Task: estimate the GGA-PBEsol result for AgF₁₂LiSb₂ (R3̄m) (P = 10 GPa).
Answer: volume per atom 14.5 Å³/atom

Q: What does MS2 give for hexagonal SeZn (+1.5% (0001) biaxial strain)?
A: The reciprocal of the direction-averaged inverse hole effective mass is 0.293 m_0, the ΔE vs. the undeformed cell is 3.797 meV/atom and the direction-averaged in-plane stress σip (positive for tension) is 1.891 GPa.
Experiment gives unstrained SeZn (phase not stated) a hole mass of 0.6 m_e (300 K, zincblende and wurtzite not distinguished).

Q: What does GGA-PBEsol give for Al₆Mn (Cmcm)?
A: The volume per atom is 15.0 Å³/atom.

Q: What does GGA-PBE give for eta-Cu₂In (P6₃/mmc) (P = 6 GPa)?
A: The unit cell dimension a is 4.399 Å, the unit-cell edge length c is 5.274 Å, the crystal density is 9.087 g/cm3 and the avg. NN distance rNN is 2.572 Å.
Measurements on Cu2In (NiAs type, P63/mmc) at ambient pressure find a = 4.29 Å (room-temperature phase).

Q: What does GGA-PBE give for an isolated sheet of GeS (remark: doubtful)?
A: The length of lattice vector b is 4.456 Å.

Q: What does GGA-PBE give for AlB₃N₂P₂ (R3m) (P = 9 GPa)?
A: The reciprocal of the direction-averaged inverse hole effective mass is 0.408 m_0.

Q: What does SevenNet-0 (machine-learned potential) give for TbTe₂ (P4/nmm) (+1.5% (001) biaxial strain)?
A: The volume per atom is 29.8 Å³/atom.

Task: estimate the GGA-PBEsol result for Ti2FeSeS2 (C2).
Answer: net spin moment 0.00 Bohr magnetons per atom

Q: What does PBE+D3(BJ) give for MnCl2 (P42/nmc) (remark: not the ground state)?
A: The bulk modulus B is 18 GPa.
In experiments on MnCl2 (R-3m), the bulk modulus is 17.8 GPa.

Q: What does LDA give for ordered InGa₀.₅Al₀.₅O₃ (Cm)?
A: The formation energy from the elements is -2.16 eV atom⁻¹.

Q: What does HSEsol give for O₃PbRu (Pm3̄m)?
A: The net spin moment is 0.40 Bohr magnetons per atom.

Task: estimate the GGA-PBE result for NaLiMn2S4 (Pm) (-4.5% biaxial strain in the (001) plane).
Answer: distance from Li to its farthest first-shell neighbor 2.429 Å and relative change in the (001) interplanar spacing -0.291 %

Task: estimate the GFN1-xTB (tight binding) result for B6N5Sb (R32) (remark: doubtful: it relaxed to a cell whose proportions differ from the given one's by over 8%; without LO-TO splitting).
Answer: ω_max(Γ) 1375 1/cm

Task: estimate the GGA-PBEsol result for NiWO4 (P2/c) (-1% biaxial strain in the (100) plane).
Answer: net spin moment 0.33 Bohr magnetons per atom

Q: What does HSE06@PBE give for ordered Mg₀.₂₅Hg₀.₅Zn₀.₂₅Se (Pmm2)?
A: The theoretical band-gap energy is 0.98 eV.

Task: estimate the GGA-PBEsol result for H₆Mg₂Os (Fm3̄m) (under biaxial strain of +2% in the (111) plane, other dimensions fixed) (remark: without LO-TO splitting).
Answer: ω_max(Γ) 2073 1/cm

Q: What does PET-MAD-S 1.6 (machine-learned potential) give for O₃W (P4/nmm)?
A: The lowest q = 0 optical phonon frequency ν_opt (minus sign if imaginary) is -120.7 1/cm.

Q: What does SevenNet-0 (machine-learned potential) give for ordered Hg₀.₅Zn₀.₅S₀.₅Te₀.₅ (P3m1) (P = 1.5 GPa)?
A: The lowest q = 0 optical phonon frequency ν_opt (minus sign if imaginary) is 27.73 1/cm.

Task: estimate the GGA-PBE result for Sc2BiAlO6 (R3).
Answer: theoretical smallest valence-to-conduction band gap at the same k-point 2.637 eV

Task: estimate the mBJ result for ordered Na₀.₂₅Li₀.₇₅H (Pmmm) (-1.5% (100) biaxial strain) (remark: doubtful).
Answer: reciprocal of the direction-averaged inverse hole effective mass 1.134 m_0

Task: estimate the optB88-vdW result for ordered SnZr₀.₅Ti₀.₅O₃ (Pmm2) (under uniaxial strain of +1% in the [001] direction) (remark: doubtful).
Answer: average electron effective mass 1.38 m_0

Q: What does GGA-PBE give for Fe₂₁Ge₆Mg₂ (Fm3̄m)?
A: The formation energy from the elements is 0.17 eV atom⁻¹.

Task: estimate the GGA-PBEsol result for AsLi₂NbO₆ (R3) (under uniaxial strain of +3% in the [0001] direction).
Answer: ΔE vs. the undeformed cell 2.652 meV/atom and axial stress under uniaxial loading (tensile positive) 3.174 GPa

Q: What does WC give for Al₄As₃In₂Sb₃ (Cm)?
A: The formation energy from the elements is -0.23 eV atom⁻¹.

Task: estimate the GGA-PBEsol result for anhydrite (CaO₄S) (-1.5% (010) biaxial strain).
Answer: static dielectric constant κ 7.0
Experiment gives unstrained CaO4S (anhydrite, Cmcm) a static permittivity of 6.5 (at 1 MHz).

Q: What does r²SCAN give for Li2MgSn (P4/mmm) (remark: without LO-TO splitting)?
A: The ω_max(Γ) is 364 1/cm.

Task: estimate the r²SCAN+D3(BJ)-ATM result for ordered W₀.₅Mo₀.₅S₂ (P6̄m2).
Answer: volume per atom 18.2 Å³/atom

Task: estimate the PBE+D3(BJ) result for ordered Sn₀.₂Si₀.₈C (P3m1) (under biaxial strain of +1.5% in the (112̄0) plane, other dimensions fixed).
Answer: theoretical smallest valence-to-conduction band gap at the same k-point 2.159 eV

Q: What does SevenNet-l3i5 (machine-learned potential) give for MnNi₂ (I4/mmm) (remark: not the ground state)?
A: The lowest q = 0 optical phonon frequency ν_opt (minus sign if imaginary) is 179.3 1/cm.

Q: What does GGA-PBEsol give for ordered W₀.₅Mo₀.₅O₃ (P2₁) (under biaxial strain of -3% in the (001) plane, other dimensions fixed) (remark: doubtful)?
A: The average electron effective mass is 0.40 m_0.

Task: estimate the MACE-MPA-0 (machine-learned potential) result for Os₃Pb₂Sm (P6/mmm) (P = 3 GPa).
Answer: volume per atom 20.5 Å³/atom

Task: estimate the RPBE result for B₂Co₃Pd (Fmm2) (under uniaxial strain of -3% in the [001] direction).
Answer: theoretical band-gap energy 0.00 eV